ScCuSi [P-62m], (10-10) surface; r²SCAN; surface energy 1.9 J/m2
CuHfGeAs (110) [P4/nmm]; r²SCAN; surface energy 1.4 J/m2
half-Heusler SnInLi (110); r²SCAN; surface energy 0.6 J/m2
In₆Ba (111) [P4/nbm]; r²SCAN (remark: perhaps lowered by a distortion); surface energy 0.5 J/m2
Na₃SbTe₃ (111) [P2₁3]; r²SCAN; surface energy 0.3 J/m2
Ta₂HfB₄ (015) [Immm]; r²SCAN; surface energy 3.3 J/m2
SrFe4Sb12 [Im-3], (100) surface; r²SCAN; surface energy 0.7 J/m2
MnNbOF₅·4H₂O (010) [P2₁]; r2SCAN+U+rVV10; surface energy 0.2 J/m2